Calculated properties

| formula | space group | case | theory | remark | result |
|---|---|---|---|---|---|
| monoclinic hafnium(IV) oxide | P21/c, no. 14 | vacancy–H complex (V_{Hf}–H_{i}), charge -3 | r2SCAN meta-GGA | such values missed their lab check, which had only other elements; the frozen core may make Hf's shifts 10 to 20% too large | hafnium 4f initial-state core-level shift (CLS) in binding energy with respect to the pristine crystal, for the one atom with the lower value among 2 inequivalent types 3.0 Å from the center of the defect -0.96 eV; Hf 4f BE shift vs. defect-free bulk in the initial-state approximation (single atom 3.0 Å from the defect centre, higher-valued of 2 environments at this distance) -0.52 eV; initial-state Hf 4f BE shift vs. pristine bulk (one atom, 3.3 Å from defect center) -0.44 eV; hafnium 4f initial-state core-level shift (CLS) in binding energy with respect to the pristine crystal, for the one atom with the lower value among 2 inequivalent types 3.5 Å from the center of the defect -0.92 eV; Hf 4f BE shift vs. defect-free bulk in the initial-state approximation (single atom 3.5 Å from the defect centre, higher-valued of 2 environments at this distance) -0.71 eV; initial-state Hf 4f BE shift vs. pristine bulk (one atom, 3.9 Å from defect center) -0.72 eV |
| ScAl7N8 | Cm | Si on N's site, an ordered alloy, on the 2a site with 4 Al neighbours at a mean 1.94 Å | HSE06 hybrid DFT | - | closest silicon–nitrogen distance, charge state +5 1.76 Å; off-centre displacement of the Si atom at charge +5 1.52 Å; closest silicon–aluminum distance, charge state +1 2.34 Å; off-centre displacement of the Si atom at charge +1 0.19 Å; closest silicon–aluminum distance, charge state 0 2.28 Å; off-centre displacement of the Si atom at charge 0 0.12 Å |
| an O vacancy holding two H in amorphous In-Ga oxide (In:Ga = 1:1) | - | 8 sampled sites that can trap electrons, Fermi level at the conduction band minimum | HSE06 hybrid DFT | a learned potential made the glass; not checked against measurements | fraction of sites with stable charge state +2 100 % |
| α-cristobalite SiO2(101) with 4.9 single silanols per nm² | - | band of the bend of OH bonded to Hf and Si (one mode per cell) at the reacting site before the step O-HfCl3* + NH3 → O-HfCl2(NH2)* + HCl (earlier: HfCl4 binds at O-H and loses Cl as HCl), 1.6 nm² cell | GGA-PBEsol | such values missed their lab check in r2SCAN+rVV10 | harm. freq. 1142 cm^-1 |
| amorphous InZnO_x (In/Zn = 1/3) | - | In atom (neighbours O at 2.11, 2.14, 2.15, 2.19 and 2.23 Å; nearest metal Zn at 3.05 Å; 1.65 Å from the defect) at an O vacancy (charge +2; the missing O was bonded to 2 In and 2 Zn; nearest metals In at 1.6 Å, Zn at 2.8 Å, In at 2.8 Å, Zn at 3.2 Å and Zn at 3.2 Å) | HSE06 on r²SCAN geometries | such values missed their lab check, which had only other elements; a learned potential made the glass; includes a lasting rearrangement of the glass | C_Q(¹¹⁵In) 257 MHz; quadrupole asymmetry parameter η 0.58 |
| ceria (CeO2) | Fm-3m | Si on Ce's site | DD-RSH-CAM | - | closest silicon–oxygen distance, charge state +4 1.63 Å; off-centre displacement of the Si atom at charge +4 0.55 Å; closest silicon–oxygen distance, charge state +3 1.65 Å; off-centre displacement of the Si atom at charge +3 0.90 Å; closest silicon–oxygen distance, charge state 0 1.63 Å; off-centre displacement of the Si atom at charge 0 1.01 Å |
| rhombohedral Sn2Au7Rb4 | R-3m, no. 166 | r2SCAN structure | HSE06 hybrid DFT | - | mean Fermi velocity vF 5.92 ×10⁵ m/s |
| low-density amorphous InGaZnO4 (5.24 g/cm³) | - | O atom (bonded to 1 Ga and 3 Zn at 1.90 to 2.02 Å), defect-free, quenched sample 5 | r²SCAN with semicore states | such values missed their lab check; a learned potential made the glass | C_Q(¹⁷O) 2.35 MHz |
| Ta2V3Si | P63/mmc | r2SCAN structure | r²SCAN + spin-orbit coupling + Boltzmann transport with a constant relaxation time | the same calculation in r2SCAN missed its lab check on Hall coefficients for a constant mean free path | ordinary Hall coefficient R0 at 295 K in a weak field parallel to a (negative for electron-like carriers) 3.92 ×10⁻¹⁰ m³/C; ordinary Hall coefficient R0 in the low-field limit (T = 295 K, H ∥ c, negative for electrons) -1.19 ×10⁻¹⁰ m³/C; direction-averaged initial slope dρ_H/dB of the ordinary Hall resistivity at 295 K (negative if electron-like) 2.21 ×10⁻¹⁰ m³/C |
| Si(100)-(2×1), with one F on each dimer atom | - | etch step F2(g) → F (on a further Si and a further Si) + F (on its neighbour Si), with the surface's Si-Si parted (the first reaction of F2 near the Si-Si dimer bond of (*Si)2(*SiF)SiF), 1.18 nm² cell | r²SCAN+rVV10 | this method missed its lab check on barriers; another bond may react more easily; no saddle was found; the barrier from the intact adsorbed state is unknown | Ea from the initial state of the path 0.00 eV |
| MgCo6Ge6 | P6/mmm | r2SCAN structure | LAK + Boltzmann transport with a constant mean free path | not checked against measurements | Δρ⊥/ρ0 (orbital, averaged over three axes, Bλ = 100 T·nm) 1.9 %; Δρ⊥/ρ0 (orbital, averaged over three axes, Bλ = 1000 T·nm) 32 %; orbital LMR at B × MFP = 100 T nm (mean of three axes) 1.0 %; orbital LMR at B × MFP = 1000 T nm (mean of three axes) 15 % |
| amorphous mixed oxide of indium, gallium and zinc in the atomic proportions 2:2:1 | - | O atom (bonded to 4 In at 2.10 to 2.65 Å), defect-free, quenched sample 7 | LAK on r²SCAN geometries | such values missed their lab check; a learned potential made the glass | C_Q(¹⁷O) 3.15 MHz |
| gaseous SeI3 | - | name: selenium triiodide | B2GP-PLYP-D3(BJ)//ωB97X-D3(BJ) | not checked against measurements | vertical IE 8.05 eV; ionization energy (adiabatic) 7.53 eV; EA_adiab 3.77 eV |
| electron-impact cracking of CrO2Cl gas to CrOCl⁺ + O + 2e⁻ | - | - | B2GP-PLYP-D3(BJ)//ωB97X-D3(BJ) | not checked against measurements; the double hybrid and the other functionals disagree; spin-contaminated; a ground state's spin is unsure | thermochemical threshold at 0 K 12.83 eV |
| Cu | Fm-3m | Al-Ti pair (Al on Cu's site and Ti on Cu's site), 108-site supercell | PBEsol on rescaled r²SCAN geometries | the same calculation in r2SCAN missed its lab check on indium's pairs in Cu and Ag | E_bind for the most energetically favourable geometry found (positive if bound) 0.030 eV |
| amorphous mixed oxide of indium, gallium and zinc in the atomic proportions 1:3:6 | - | O atom (neighbours Ga at 1.79 Å (which has 3 O), Zn at 1.91 Å (4 O), Zn at 1.94 Å (4 O); 3.23 Å from the defect) at an O vacancy (charge +1; the missing O was bonded to 1 Ga and 2 Zn; nearest metals Ga at 1.6 Å, Zn at 1.7 Å, Zn at 2.6 Å, Ga at 3.0 Å and Zn at 3.7 Å) | r2SCAN meta-GGA | a learned potential made the glass; this form is never the stable one in HSE06 | s-projected atomic spin population (PAW sphere) 0.003 electrons; α minus β p-electron population in the atom's PAW sphere 0.067 electrons |
| the gas-phase dissociative ionization e⁻ + Mo(NtBu)2Cl2 → Mo(NtBu)Cl2 + NtBu⁺ (rearranged) + 2 e⁻ | - | - | B2GP-PLYP-D3(BJ)//ωB97X-D3(BJ) | not checked against measurements; the double hybrid and the other functionals disagree | thermochemical threshold at 0 K 11.15 eV |
| atomic Br on Br-precovered Mo(110) (6.2 Br/nm²) | - | 1.12 nm² cell | optB88-vdW//rev-vdW-DF2 | the same calculation in rev-vdW-DF2 missed its lab check on clean surfaces | adsorption energy, with more negative values meaning stronger binding -3.71 eV; adsorption energy penalty vs. the clean surface (positive = weaker binding) 0.31 eV |
| Ta(HBr)(NH)Br2* dissociation into Ta(NH)Br2* + HBr* on the nitrogen-terminated (10-11) surface of ε-TaN | - | - | rev-vdW-DF2 | this method missed its lab check | activation energy from the adsorbed reactant 0.35 eV |
| amorphous mixed oxide of indium, gallium and zinc in the atomic proportions 1:4:1 | - | O atom (bonded to 2 Ga and 1 Zn; 3.46 Å from the defect) at an O vacancy (charge 0; the missing O was bonded to 3 Ga; nearest metals Ga at 1.6 Å, Ga at 1.7 Å, Ga at 2.4 Å, Ga at 2.8 Å and Ga at 3.2 Å) | LAK on r²SCAN geometries | such values missed their lab check; a learned potential made the glass | C_Q(¹⁷O) 5.63 MHz |
| ZB indium monophosphide | - | Ag interstitial defect (Ag_{i}) | r²SCAN+rVV10 with HSE06 band edges + a hydrogenic model with r²SCAN's band mass | a lower state may be missing; less sure for a partly filled d or f shell | donor level (+1/0) above Ev 1.41 eV; donor ionization energy (+1/0) 0.01 eV |
| gas-phase reaction MoCl5(OEt) → MoCl5 + OEt | - | - | ωB97M-V//PBE0-D3(BJ) | not checked against measurements; unsure, as CCSD(T) disagrees | bond dissociation enthalpy at 298 K 161.0 kJ/mol; Gibbs free energy of reaction at 298 K and 1 bar 104 kJ/mol; Gibbs free energy of reaction at 500 K and 1 bar 63 kJ/mol; Gibbs free energy of reaction at 700 K and 1 bar 23 kJ/mol |
| Sr-Zr co-doped wurtzite AlN with 4.17% Sr and 4.17% Zr on the cation sites | - | stress-free, one quasi-random Al44Sr2Zr2N48 cell | HSE06 hybrid DFT | - | longitudinal wave velocity along the c axis at constant electric displacement 10.05 km s⁻¹ |
| tetragonal dititanium nitride (Ti2N) | P42/mnm, no. 136 | Al substituting for N (Al_{N}) | r2SCAN meta-GGA | - | local magnetic moment on Al 0.0 Bohr magnetons; V_rel 19.7 Å3; closest Al-Ti contact 2.32 Å |
| second transition state in the aqueous cleavage of the Si-O bond of Si(NHSiH3)2(OH)-OSiH3 (a cluster model of silicon oxynitride) by HF with H3O⁺ | - | 3 further explicit waters, etchant at 1 mol/L, its parts already together, associative path; at this point: H transfer | B3LYP-D4/C-PCM | - | d(Si–O) for the bond to the leaving group 1.647 Å; imaginary frequency magnitude 912 cm^-1 |
| polar orthorhombic HfO2 with both Si substitution (3.12% of cation sites) and uncompensated O-site vacancies (3.12% of O sites) | - | stress-free, one quasi-random Hf31SiO62 cell, uniform polarization reversal with the polar and spacer layers swapping roles | r2SCAN meta-GGA | not checked against measurements | barrier height for polarization switching 66.1 meV per formula unit; total energy change on polarization reversal with the dopant configuration frozen 34.2 meV per formula unit; Ps along c (ΔP/2) 47.3 μC/cm2 |
| 4H-SiC | P63mc | Zr on C's site, 4H polytype, quasi-cubic (k) C site, charge +1, 1 unpaired electron, Zr relaxed off the site, no free-carrier scattering, 1e20 defects/cm³, averaged over directions | HSE06 (partly with r²SCAN force constants) + T-matrix and Boltzmann transport | the same calculation in r2SCAN missed its lab check on dopants that give free carriers; the defect's scattering is probably a little low; leaves out scattering by the defect's spin or reorientation; from a small supercell, whose images affect the defect strongly | kL (T = 300 K, boundary scattering length 20 nm) 20.1 W/m·K; kL (T = 300 K, boundary scattering length 100 nm) 35.6 W/m·K; kL (T = 300 K, boundary scattering length 1000 nm) 57.9 W/m·K |
| amorphous mixed oxide of indium, gallium and zinc in the atomic proportions 1:1:2 | - | O atom (bonded to 2 In and 2 Zn at 1.98 to 2.13 Å), defect-free, quenched sample 2 | r²SCAN with semicore states | such values missed their lab check; a learned potential made the glass; the sign means little, as η is near 1 | C_Q(¹⁷O) 1.71 MHz |
| N dangling bond (backed by three Ga) near the interface of Al2O3 on GaN(0001) | - | 1.1 Å into the GaN from interface 2, the N face, (000-1), of GaN against Al2O3, total charge 0, reaction: N• + H2 → N-H + H | LC-ωPBE | one path at one site in one model; the released atom ends up bonded, not free; a doubtful saddle; no saddle lies above both ends; not checked against measurements | ETS relative to neutral DB + H2(g) 0.71 eV |
| zinc-blende GaAs | F-43m | vacancy of As, charge +2, spin 1/2, about C3v symmetry, nucleus: Ga with 4 As at 2.45 to 2.49 Å, 3.84 Å from the atom with the most spin, mean of 6 alike | DD-PBE0 on HSE06 geometries | this charge is never the stable one; the isotropic part lacks core polarization | ⁶⁹Ga isotropic hyperfine coupling 31.9 MHz; axial hyperfine coupling constant b of ⁶⁹Ga (with A∥ = a + 2b) 1.54 MHz |
| cyclo[CH(SiH)CHCHCHCH]* decomposition to adsorbed cyclopentadienyl and SiH* over Si-terminated tetragonal MoSi2(112) | - | - | RPBE//rev-vdW-DF2 | not checked against measurements; the surface itself rearranges | surface reaction energy ΔE, each adsorbate in its own cell 0.01 eV |
| N on O's site in amorphous In-Ga oxide (In:Ga = 1:5) | - | at an O site originally bonded to Ga at 1.85 Å, Ga at 1.90 Å, Ga at 1.91 Å | r2SCAN meta-GGA | a learned potential made the glass; not checked against measurements, and a related check on crystals missed; one site in one model | ΔE for filling V_O with ½N2 (q = 0 → -1, EF = E_CBM, negative if favorable) -1.69 eV; ΔE for filling V_O with ½N2 (q = +2 → -1, EF = E_CBM, negative if favorable) -1.75 eV |